Relaxed structures from a DFT study of interstitial H near the interface of Al2O3 on In0.5Ga0.5As(110)

They can include metastable forms and reference structures, such as a clean host or a free molecule. Learned potentials proposed many of the starting structures, and made any amorphous part.

A periodic cell (Al60As54Ga30H5In24O90, charge -1), relaxed in r2SCAN:
263
Lattice="11.849 0 0 0 12.4576 0 0.4713 -0.3127 30.4117" pbc="T T T"
As 1.614 4.125 0.119
As 1.59 8.255 0.167
As 7.359 8.286 0.168
As 1.608 12.444 0.313
As 7.818 4.173 0.44
Ga 3.054 6.201 0.428
Ga 9.061 1.929 0.661
Ga 8.894 6.485 0.677
Ga 8.927 10.06 0.726
Ga 2.709 10.305 0.825
As 7.71 12.306 0.788
Ga 2.728 2.104 0.865
H 8.502 12.317 2.08
In 0.203 4.128 2.356
In 0.262 8.232 2.444
In 6.088 4.171 2.49
As 4.404 6.167 2.5
In 6.033 8.214 2.45
In 0.148 12.362 2.51
As 10.464 2.032 2.644
As 4.428 2.119 2.614
As 10.425 6.208 2.571
As 10.423 10.249 2.645
As 4.375 10.257 2.616
In 5.811 12.399 2.684
As 1.677 4.096 4.559
As 7.631 4.083 4.612
Ga 3.131 6.134 4.61
Ga 8.994 6.172 4.646
As 1.724 8.203 4.616
As 7.597 8.233 4.576
As 1.698 12.38 4.644
Ga 3.033 2.035 4.696
Ga 8.967 1.996 4.664
Ga 3.038 10.288 4.714
Ga 8.952 10.308 4.656
As 7.556 12.387 4.663
As 4.503 6.126 6.636
As 10.325 2.006 6.725
In 6.058 4.042 6.734
In 0.11 4.096 6.684
As 10.313 6.148 6.722
In 6.046 8.225 6.709
In 11.937 8.216 6.682
As 10.316 10.301 6.699
In 11.914 12.382 6.712
As 4.403 2.001 6.766
H 1.528 6.105 6.836
As 4.424 10.289 6.76
In 6.003 12.381 6.786
Ga 2.555 6.124 8.118
Ga 8.974 1.977 8.822
As 1.618 3.943 8.829
Ga 8.955 6.123 8.795
As 7.601 8.203 8.819
As 1.627 8.314 8.792
Ga 3.051 10.305 8.837
Ga 8.964 10.28 8.778
As 1.667 12.354 8.8
Ga 3.033 1.954 8.857
As 7.601 4.039 8.853
As 7.608 12.361 8.853
As 4.267 6.094 10.62
In 5.997 -0.102 10.932
As 10.305 1.946 10.931
As 4.414 1.963 10.915
In 11.922 4.01 10.937
In 5.927 4.119 10.907
As 10.329 6.101 10.883
In 5.939 8.066 10.875
In 11.922 8.2 10.881
As 4.457 10.246 10.868
As 10.304 10.273 10.853
In 11.932 12.339 10.895
Ga 3.162 6.092 12.783
Ga 8.907 6.062 12.926
As 7.56 8.149 12.95
As 1.738 8.155 12.903
Ga 3.117 10.234 12.936
Ga 8.85 10.284 12.852
Ga 3.069 1.938 13.001
Ga 8.917 1.934 13.002
As 1.747 4.037 12.969
As 7.528 4.006 13.005
As 1.734 12.294 12.954
As 7.509 -0.106 13.062
In 11.808 8.16 14.811
As 10.241 10.217 14.835
As 10.327 6.023 14.95
In 11.857 12.254 14.907
As 10.444 1.954 14.991
In 12.019 4.019 15.045
As 4.336 6.088 14.963
As 4.475 10.246 15.048
As 4.423 1.923 15.148
In 5.966 4.022 15.144
In 5.993 8.116 15.065
In 6.157 -0.106 15.371
Ga 2.551 6.338 16.649
Ga 2.746 9.934 16.772
Ga 8.941 10.241 16.917
Ga 2.808 1.946 17.015
As 7.899 3.796 17.004
Ga 8.993 5.993 17.02
As 1.649 12.216 16.982
As 1.061 8.188 17.094
As 7.582 8.04 17.19
Ga 9.568 1.759 17.302
As 1.483 4.155 17.331
As 7.814 -0.061 17.447
O 3.555 6.669 18.246
H 3.483 9.49 18.215
H 7.189 3.873 18.345
O 10.371 10.004 18.282
O 10.764 2.824 18.463
O 3.421 1.469 18.913
O 9.97 5.548 18.851
O 10.491 0.491 19.031
O 4.983 4.123 19.112
Al 11.329 4.433 19.075
Al 11.032 11.359 19.189
Al 2.133 0.157 19.316
Al 3.817 5.378 19.388
Al 3.87 8.009 19.368
Al 7.08 8.482 19.628
O 5.275 9.105 19.588
Al 9.776 9.137 19.729
O 8.09 9.91 19.685
O 0.822 11.204 19.786
O 8.805 7.697 19.885
Al 11.174 1.835 19.957
Al 4.028 2.747 19.975
O 6.308 11.616 20.09
O 2.805 4.157 20.225
O 3.26 11.287 20.221
O 1.124 1.393 20.271
Al 9.016 6.06 20.251
O 2.308 8.39 20.316
O 5.945 2.355 20.42
Al 6.252 4.076 20.359
O 0.714 5.736 20.414
O 4.56 6.645 20.413
Al 4.92 10.644 20.385
O 7.36 5.436 20.518
Al 1.938 10.121 20.544
O 10.966 3.627 20.738
O 11.314 8.578 20.675
Al 6.34 0.731 20.766
O 10.104 10.782 20.761
Al 8.135 11.246 20.753
Al 0.819 7.429 20.877
O 8.073 0.58 21.11
O 6.752 7.989 21.408
Al 1.676 4.661 21.485
Al 5.913 6.402 21.556
O 10.693 1.22 21.69
O 3.564 2.193 21.667
Al 1.875 1.829 21.797
O 5.419 4.584 21.864
O 9.85 5.964 21.871
Al 11.218 9.991 21.967
O 5.259 0.451 22.08
O 5.011 10.219 22.142
Al 9.039 1.45 22.237
Al 10.244 4.237 22.24
O 1.231 9.998 22.162
O 7.788 10.533 22.394
O 1.16 3.244 22.523
O 8.775 3.183 22.611
Al 6.5 9.287 22.562
O 2.636 5.485 22.714
O 0.593 7.123 22.706
O 1.444 0.538 22.962
Al 4.837 2.016 22.988
Al 10.653 7.194 22.993
Al 11.497 0.457 23.061
O 5.189 6.657 23.14
O 10.445 8.923 23.175
Al 4.337 5.08 23.318
O 11.066 11.279 23.299
Al 4.784 11.65 23.257
O 8.964 0.479 23.718
O 11.155 4.423 23.729
Al 1.989 9.706 23.727
O 2.912 8.226 23.843
O 6.474 2.014 23.883
Al 1.979 6.667 23.91
Al 7.982 11.426 23.948
O 4.301 3.466 24.035
Al 7.626 3.346 24.107
O 3.225 10.945 24.147
O 4.114 0.781 24.162
O 6.171 8.769 24.193
O 6.285 11.736 24.2
Al 0.495 3.037 24.309
O 11.21 1.597 24.371
Al 4.55 7.693 24.403
Al 2.372 0.602 24.493
O 6.952 4.801 24.642
O 10.151 6.756 24.622
Al 10.735 10.073 24.594
O 3.625 6.066 24.906
O 0.716 9.719 24.917
O 2.09 2.28 24.956
O 8.879 10.309 24.956
Al 9.535 1.32 25.234
Al 6.037 0.723 25.273
O 8.848 2.962 25.349
Al 11.258 5.377 25.268
O 0.929 6.44 25.39
Al 3.717 2.841 25.574
O 12.119 3.882 25.87
Al 6.576 8.55 25.911
O 7.745 0.519 25.966
Al 3.343 11.072 25.988
O 2.074 -0.153 26.051
O 7.55 7.054 26.075
O 4.841 8.22 26.128
Al 9.301 7.076 26.157
O 5.039 1.852 26.337
Al 6.877 5.354 26.278
O 4.952 11.506 26.314
O 10.79 10.363 26.365
Al 3.801 5.654 26.64
O 3.012 4.031 26.741
O 10.22 5.688 26.764
O 2.538 9.753 26.832
Al 0.668 9.989 26.771
Al 9.005 10.142 26.786
O 10.115 1.461 26.883
O 7.158 9.864 26.931
O 5.396 5.477 27.062
Al 1.2 6.865 27.14
Al 9.011 3.095 27.155
Al 1.345 3.711 27.279
O 9.473 8.414 27.286
O 2.918 7.008 27.425
O 7.758 4.355 27.476
Al 3.757 8.608 27.522
O 12.163 8.32 27.578
Al 7.944 0.385 27.733
Al 5.778 10.778 27.7
Al 1.778 0.356 27.837
O 0.963 2.007 27.818
O 0.762 5.323 27.952
O 0.512 11.494 27.959
O 9.098 11.511 27.978
Al 4.981 1.261 28.087
O 6.303 -0.074 28.3
O 3.417 0.594 28.252
Al 11.107 1.895 28.256
O 8.062 2.037 28.269
O 10.427 3.548 28.317
Al 10.877 5.251 28.358
O 4.761 9.621 28.486
Al 10.685 8.291 28.631
Al 10.742 11.519 28.8
Al 6.975 3.37 28.853
O 5.448 2.63 29.014
O 10.525 6.645 29.355
O 10.711 0.744 29.509
O 10.595 9.85 29.494
H 4.552 5.898 29.653

A periodic cell (Al60As54Ga30H5In24O90, charge -1), relaxed in r2SCAN:
263
Lattice="11.849 0 0 0 12.4576 0 0.4713 -0.3127 30.4117" pbc="T T T"
As 1.713 8.174 0.121
As 7.33 8.284 0.159
Ga 2.666 1.916 0.271
As 1.468 12.228 0.278
Ga 3.118 6.097 0.408
As 7.853 4.179 0.457
Ga 9.06 1.902 0.65
Ga 8.88 6.503 0.673
Ga 8.896 10.07 0.713
Ga 2.785 10.235 0.809
As 7.688 12.299 0.801
As 4.298 2.044 2.098
H 8.479 12.296 2.094
In 0.192 4.093 2.213
In 0.335 8.179 2.356
In 6.053 4.024 2.467
As 4.431 6.095 2.531
As 10.475 6.2 2.498
In 6.032 8.184 2.457
In 0.093 12.284 2.499
As 10.485 1.996 2.615
As 10.454 10.136 2.588
As 4.438 10.283 2.622
In 5.817 0.056 2.821
Ga 3.008 2.009 4.304
As 1.644 4.067 4.453
As 7.717 4.086 4.534
Ga 8.979 1.94 4.63
Ga 3.101 6.081 4.596
Ga 9.079 6.122 4.564
As 7.633 8.146 4.57
As 1.734 8.16 4.586
Ga 9.056 10.176 4.616
As 1.701 12.343 4.574
Ga 3.051 10.256 4.669
As 7.713 12.225 4.656
As 5.143 1.888 5.378
In 0.121 3.988 6.619
In 6.049 3.985 6.59
As 10.343 1.931 6.716
As 4.411 6.033 6.699
As 10.366 6.07 6.691
In 0.11 8.149 6.653
In 6.011 8.13 6.656
As 4.42 10.237 6.738
As 10.381 10.238 6.706
In 0.124 12.338 6.683
In 6.018 12.321 6.71
H 4.124 1.92 7.871
As 1.688 8.139 8.749
As 7.615 8.146 8.748
Ga 8.961 10.246 8.742
Ga 8.974 1.925 8.799
As 1.652 3.975 8.778
As 7.568 3.968 8.764
Ga 3.027 6.043 8.758
Ga 8.961 6.052 8.756
Ga 3.036 10.23 8.799
As 1.67 12.308 8.817
As 7.573 12.329 8.824
Ga 3.037 1.921 8.975
As 4.426 6.051 10.8
In 6.016 8.131 10.833
In 11.911 8.149 10.809
As 10.291 10.229 10.833
As 10.307 1.911 10.916
In 5.991 3.952 10.876
In 11.922 3.982 10.875
As 10.309 6.056 10.866
As 4.433 10.215 10.852
In 5.977 12.333 10.924
In 11.922 12.291 10.886
As 4.36 1.917 11.05
Ga 3.074 6.061 12.85
Ga 8.858 10.256 12.849
Ga 8.909 6.036 12.922
As 1.707 8.142 12.867
Ga 3.115 10.21 12.939
As 7.512 -0.133 13.046
Ga 8.938 1.903 13.007
As 1.708 3.993 12.961
As 7.543 3.973 13.005
As 7.562 8.124 12.957
As 1.724 12.267 12.963
Ga 3.067 1.911 13.115
In 11.799 8.144 14.801
As 10.236 10.203 14.84
In 11.859 12.233 14.923
As 10.446 1.934 15.017
As 10.308 6.016 14.961
As 4.338 6.072 14.972
As 4.472 10.237 15.049
In 5.981 4.005 15.148
In 12 4.014 15.056
In 5.988 8.108 15.072
As 4.431 1.913 15.221
In 6.17 -0.122 15.363
Ga 2.552 6.338 16.662
Ga 2.741 9.945 16.777
Ga 8.936 10.237 16.923
As 7.904 3.789 17.019
Ga 8.982 5.992 17.043
As 1.651 12.229 17.002
Ga 2.805 1.965 17.059
As 1.06 8.192 17.08
As 7.572 8.041 17.205
Ga 9.594 1.741 17.348
As 1.473 4.167 17.338
As 7.812 -0.068 17.448
H 3.474 9.498 18.221
H 7.152 3.877 18.334
O 3.546 6.684 18.261
O 10.362 10.02 18.293
O 10.776 2.85 18.495
O 3.411 1.489 18.944
O 9.962 5.565 18.875
O 10.495 0.521 19.033
O 4.972 4.147 19.134
Al 11.332 4.464 19.113
Al 11.021 11.38 19.198
Al 2.124 0.175 19.343
Al 3.806 5.401 19.413
Al 3.861 8.03 19.379
Al 7.069 8.501 19.646
O 5.264 9.128 19.6
Al 9.765 9.158 19.743
O 8.079 9.93 19.699
O 0.808 11.223 19.8
O 8.795 7.717 19.902
Al 11.18 1.86 19.987
Al 4.019 2.771 20.003
O 6.297 11.643 20.1
O 2.793 4.178 20.245
O 3.248 11.305 20.233
O 1.124 1.405 20.311
Al 9.008 6.08 20.275
O 2.294 8.408 20.322
O 5.941 2.382 20.434
Al 6.241 4.103 20.382
O 0.701 5.75 20.423
O 4.55 6.672 20.43
Al 4.911 10.668 20.395
O 7.349 5.462 20.536
Al 1.925 10.138 20.554
O 11.306 8.604 20.684
Al 6.337 0.759 20.777
O 10.97 3.649 20.771
O 10.092 10.807 20.769
Al 8.123 11.268 20.767
Al 0.805 7.447 20.887
O 8.072 0.605 21.112
O 6.74 8.018 21.426
Al 1.663 4.677 21.509
Al 5.9 6.431 21.578
O 10.691 1.235 21.707
O 3.561 2.218 21.694
Al 1.875 1.845 21.841
O 5.406 4.612 21.884
O 9.847 5.984 21.892
Al 11.209 10.02 21.978
O 5.265 0.482 22.096
Al 9.036 1.47 22.248
O 1.223 10.026 22.174
O 4.995 10.249 22.154
Al 10.243 4.258 22.274
O 7.768 10.567 22.409
O 8.769 3.202 22.622
O 1.154 3.264 22.554
Al 6.485 9.317 22.579
O 2.626 5.513 22.727
O 0.587 7.146 22.712
O 1.449 0.553 23.011
Al 4.835 2.046 23.015
Al 10.649 7.218 23.013
Al 11.5 0.484 23.086
O 5.175 6.69 23.159
O 10.442 8.949 23.187
Al 4.326 5.112 23.341
O 11.049 11.308 23.305
Al 4.777 11.684 23.264
O 8.945 0.505 23.73
Al 1.98 9.741 23.739
O 11.153 4.443 23.766
O 6.462 2.041 23.91
Al 1.972 6.697 23.923
O 2.901 8.261 23.855
Al 7.96 11.457 23.97
Al 7.618 3.371 24.118
O 4.291 3.498 24.061
O 4.12 0.801 24.173
O 6.152 8.804 24.209
O 3.215 10.978 24.175
O 6.26 11.747 24.232
O 11.2 1.622 24.392
Al 0.492 3.062 24.359
Al 4.537 7.726 24.427
Al 2.389 0.623 24.547
O 6.95 4.834 24.639
O 10.151 6.783 24.636
Al 10.718 10.105 24.604
O 3.612 6.102 24.92
O 0.715 9.788 24.931
O 2.087 2.302 24.971
O 8.859 10.335 24.966
Al 9.517 1.346 25.244
Al 6.004 0.741 25.3
Al 11.266 5.404 25.303
O 8.843 2.991 25.352
O 0.922 6.489 25.399
Al 3.69 2.89 25.603
O 12.14 3.917 25.918
Al 6.564 8.591 25.929
O 7.721 0.546 25.978
Al 3.362 11.062 26.003
O 7.539 7.096 26.067
O 4.824 8.282 26.15
O 2.207 -0.074 26.162
Al 9.29 7.105 26.163
Al 6.877 5.395 26.273
O 4.99 1.869 26.358
O 10.769 10.378 26.37
O 4.938 11.571 26.381
Al 3.791 5.687 26.656
O 2.999 4.073 26.77
O 10.2 5.716 26.773
Al 0.651 10.026 26.788
Al 8.993 10.173 26.801
O 10.094 1.48 26.888
O 2.528 9.776 26.856
O 5.395 5.531 27.048
O 7.145 9.904 26.952
Al 9.017 3.142 27.152
Al 1.197 6.919 27.15
O 9.452 8.442 27.293
Al 1.344 3.76 27.388
O 2.918 7.041 27.436
O 7.775 4.416 27.472
O 12.151 8.366 27.588
Al 3.748 8.641 27.567
Al 7.952 0.434 27.745
Al 5.789 10.826 27.743
O 0.954 2.011 27.818
Al 1.802 0.391 27.924
O 0.492 11.546 27.916
O 0.735 5.403 27.956
O 9.092 11.546 27.986
Al 5.017 1.356 28.117
Al 11.101 1.917 28.246
O 6.302 -0.01 28.327
O 8.061 2.091 28.262
O 10.438 3.578 28.303
Al 10.861 5.291 28.37
O 3.397 0.87 28.529
O 4.751 9.677 28.516
Al 10.666 8.321 28.631
Al 10.743 11.547 28.811
Al 7.017 3.451 28.87
O 5.476 2.752 28.984
O 10.508 6.685 29.36
O 10.712 0.773 29.506
O 10.586 9.876 29.486
H 4.684 5.785 29.694
As 2.047 3.791 30.368

A periodic cell (Al60As54Ga30H5In24O90, net moment 1 μB), relaxed in r2SCAN:
263
Lattice="11.849 0 0 0 12.4576 0 0.4713 -0.3127 30.4117" pbc="T T T"
As 1.6 4.116 0.121
As 1.576 8.244 0.173
As 7.35 8.287 0.168
As 1.591 12.43 0.319
As 7.817 4.176 0.445
Ga 3.04 6.19 0.431
Ga 9.056 1.933 0.665
Ga 8.888 6.492 0.685
Ga 8.916 10.064 0.728
Ga 2.692 10.294 0.837
As 7.702 12.308 0.789
Ga 2.708 2.09 0.87
H 8.492 12.319 2.083
In 0.185 4.115 2.356
In 0.25 8.22 2.45
In 6.021 8.199 2.447
In 6.078 4.155 2.488
As 4.394 6.151 2.501
In 0.13 12.348 2.514
As 4.415 2.105 2.615
As 10.413 6.198 2.58
As 4.363 10.241 2.623
As 10.45 2.02 2.657
As 10.409 10.235 2.652
In 5.798 12.384 2.679
As 1.664 4.072 4.56
As 7.616 4.06 4.618
Ga 3.121 6.109 4.608
Ga 8.979 6.149 4.65
As 1.714 8.179 4.621
As 7.582 8.209 4.579
As 1.685 12.357 4.646
Ga 3.018 2.012 4.694
Ga 8.95 1.973 4.673
Ga 3.024 10.265 4.716
Ga 8.935 10.284 4.656
As 7.541 12.364 4.664
As 4.487 6.094 6.641
As 10.308 1.972 6.741
In 6.043 4.01 6.736
In 11.941 4.061 6.68
As 10.299 6.115 6.728
In 6.029 8.193 6.706
In 11.918 8.187 6.677
As 10.3 10.271 6.701
In 11.9 12.351 6.709
As 4.388 1.97 6.769
H 1.502 6.067 6.827
As 4.411 10.258 6.765
In 5.987 12.351 6.78
Ga 2.528 6.087 8.101
Ga 8.957 1.937 8.836
As 1.601 3.907 8.832
Ga 8.938 6.083 8.794
As 7.583 8.16 8.822
As 1.612 8.274 8.791
Ga 8.948 10.236 8.773
Ga 3.035 10.265 8.832
As 1.655 12.318 8.8
Ga 3.018 1.919 8.852
As 7.587 3.998 8.862
As 7.596 12.319 8.851
As 4.255 6.033 10.637
As 10.297 10.223 10.848
As 4.402 1.918 10.917
In 11.905 3.967 10.935
In 5.922 4.067 10.915
As 10.309 6.051 10.89
In 5.923 8.01 10.872
In 11.906 8.141 10.872
As 4.442 10.191 10.867
In 5.976 12.305 10.913
In 11.918 12.293 10.887
As 10.291 1.898 10.963
Ga 3.164 6.022 12.801
Ga 8.844 10.22 12.836
Ga 8.904 6.014 12.938
As 1.728 8.079 12.893
Ga 3.085 10.162 12.913
As 1.73 12.242 12.945
Ga 3.049 1.898 12.987
Ga 8.893 1.886 13.027
As 1.716 3.979 12.983
As 7.522 3.958 13.029
As 7.552 8.098 12.95
As 7.499 12.292 13.052
In 11.825 8.077 14.812
As 10.269 10.149 14.799
In 11.876 12.194 14.904
As 4.356 6.03 14.982
As 10.315 5.958 14.973
As 4.408 10.133 15.043
As 10.425 1.868 15.058
In 12.013 3.963 15.08
In 6.006 8.055 15.068
As 4.387 1.903 15.154
In 5.989 3.957 15.177
In 5.988 12.256 15.246
Ga 2.578 6.33 16.657
Ga 2.698 9.917 16.798
Ga 8.988 10.055 16.869
Ga 2.792 1.961 17.035
As 1.628 12.215 17.007
As 7.929 3.702 17.087
Ga 9.03 5.914 17.071
As 1.043 8.148 17.112
As 7.908 12.276 17.11
As 7.587 7.95 17.213
As 1.503 4.17 17.34
Ga 9.708 1.786 17.436
H 3.471 9.502 18.222
O 3.573 6.694 18.252
O 10.387 10.035 18.267
H 7.231 3.805 18.431
O 10.883 2.892 18.518
O 3.428 1.497 18.918
O 9.992 5.571 18.887
O 10.467 0.567 18.997
O 4.997 4.154 19.118
Al 11.403 4.519 19.164
Al 11.044 11.415 19.151
Al 2.151 0.184 19.333
Al 3.838 5.412 19.403
Al 3.887 8.042 19.369
Al 7.096 8.52 19.632
O 5.296 9.148 19.563
Al 9.8 9.179 19.726
O 8.1 9.965 19.652
O 0.814 11.247 19.804
O 8.826 7.747 19.901
Al 11.211 1.891 20.006
Al 4.041 2.778 19.98
O 6.321 11.701 19.99
O 2.815 4.191 20.231
O 3.268 11.313 20.201
O 1.141 1.417 20.292
Al 9.023 6.105 20.273
O 2.314 8.414 20.308
Al 4.949 10.701 20.345
O 5.964 2.384 20.417
Al 6.268 4.107 20.368
O 0.706 5.744 20.4
O 4.574 6.687 20.419
O 7.369 5.477 20.521
Al 1.943 10.147 20.538
O 11.338 8.623 20.656
O 10.116 10.829 20.739
Al 6.353 0.765 20.78
O 10.98 3.66 20.792
Al 8.175 11.27 20.765
Al 0.825 7.454 20.869
O 8.092 0.606 21.094
O 6.762 8.027 21.402
Al 1.69 4.683 21.502
Al 5.925 6.436 21.562
O 10.699 1.229 21.686
O 3.582 2.219 21.668
Al 1.897 1.854 21.819
O 5.429 4.615 21.864
O 9.852 5.998 21.889
Al 11.238 10.028 21.957
O 5.265 0.465 22.071
O 5.037 10.262 22.1
Al 9.046 1.474 22.244
O 1.248 10.025 22.16
Al 10.233 4.272 22.276
O 7.799 10.567 22.385
O 1.178 3.27 22.539
O 8.773 3.204 22.62
Al 6.507 9.322 22.558
O 2.654 5.515 22.713
O 0.603 7.134 22.691
O 1.455 0.561 22.973
Al 4.847 2.032 23.001
Al 10.667 7.221 23.007
Al 11.508 0.482 23.069
O 5.207 6.684 23.146
O 10.459 8.951 23.154
Al 4.785 11.664 23.248
Al 4.357 5.105 23.329
O 11.074 11.303 23.29
O 8.973 0.499 23.717
O 11.164 4.452 23.748
Al 2.002 9.725 23.728
O 2.921 8.243 23.835
O 6.477 2.019 23.885
Al 1.992 6.687 23.916
O 4.308 3.486 24.038
Al 7.987 11.452 23.96
Al 7.617 3.356 24.122
O 3.252 10.945 24.146
O 4.116 0.791 24.153
O 6.173 8.806 24.185
O 6.287 11.745 24.188
Al 0.502 3.064 24.327
O 11.213 1.626 24.371
Al 4.558 7.718 24.404
Al 2.378 0.635 24.505
O 6.943 4.816 24.647
O 10.17 6.794 24.635
Al 10.743 10.092 24.586
O 3.637 6.087 24.909
O 0.723 9.738 24.909
O 8.886 10.319 24.947
O 2.1 2.309 24.964
Al 9.536 1.339 25.241
Al 6.02 0.708 25.294
Al 11.272 5.406 25.286
O 8.847 2.978 25.354
O 0.942 6.467 25.395
Al 3.726 2.875 25.586
O 12.13 3.907 25.886
Al 6.587 8.578 25.904
O 7.75 0.517 25.96
Al 3.361 11.094 25.986
O 2.087 -0.137 26.05
O 7.559 7.081 26.065
O 4.851 8.248 26.124
Al 9.309 7.104 26.168
O 5.036 1.869 26.338
Al 6.884 5.381 26.281
O 4.971 11.552 26.306
O 10.797 10.386 26.353
Al 3.809 5.681 26.649
O 3.019 4.06 26.752
O 10.226 5.713 26.771
O 2.548 9.778 26.825
Al 0.674 10.012 26.768
Al 9.016 10.165 26.785
O 10.119 1.481 26.887
O 7.166 9.893 26.923
O 5.406 5.51 27.068
Al 9.018 3.122 27.159
Al 1.21 6.893 27.15
Al 1.353 3.735 27.302
O 9.479 8.441 27.296
O 2.928 7.037 27.428
O 7.766 4.383 27.479
Al 3.767 8.634 27.517
O 12.169 8.348 27.58
Al 7.955 0.406 27.732
Al 5.791 10.808 27.698
Al 1.783 0.372 27.841
O 0.968 2.022 27.82
O 0.769 5.352 27.962
O 0.513 11.514 27.957
O 9.109 11.53 27.979
Al 4.983 1.284 28.095
O 6.313 -0.048 28.301
O 3.422 0.606 28.262
Al 11.112 1.914 28.261
O 8.062 2.061 28.26
O 10.435 3.569 28.32
Al 10.883 5.275 28.368
O 4.767 9.655 28.475
Al 10.693 8.313 28.64
Al 10.749 11.538 28.812
Al 6.977 3.393 28.852
O 5.448 2.659 29.01
O 10.527 6.667 29.363
O 10.711 0.765 29.516
O 10.598 9.87 29.505
H 4.535 5.886 29.654
